When rhombohedral La3ScAs4 (R-3m, no. 166) is calculated with r2SCAN+rVV10, the theoretical density is 5.85 g/cm³, the energy relative to the most stable decomposition products is 44 meV/atom, the E_coh is 5.38 eV atom⁻¹ and the density of states at the Fermi energy is 0.07 per eV per atom. When orthorhombic CrRu3O8 (Cmmm, no. 65) is calculated with r2SCAN meta-GGA, the theoretical density is 6.49 g/cm³, the energy relative to the most stable decomposition products is 1 meV/atom, the E_coh is 5.19 eV atom⁻¹ and the density of states at the Fermi energy is 0.25 per eV per atom. We ran r2SCAN meta-GGA on Sr3MoTe5 (P21/m) and found that its theoretical density is 5.35 g/cm³, its energy relative to the most stable decomposition products is 33 meV/atom, its E_coh is 3.91 eV atom⁻¹ and its density of states at the Fermi energy is 0.07 per eV per atom. When triclinic NiGe2O5 (P-1, no. 2) is calculated with r2SCAN+U, the theoretical density is 5.64 g/cm³ and the energy relative to the most stable decomposition products is 47 meV/atom.